h-BN (P63/mmc), interstitial H next to interstitial H, at the measured lattice, charge +1, spin 1/2, about Cs symmetry, nucleus: N with 3 B at 1.46 Å, 1.86 Å from the atom with the most spin by r²SCAN on HSE06 geometries (remark: this charge is never the stable one) => ¹⁴N NQCC 0.89 MHz, Voronoi spin population of the atom 0.156 electrons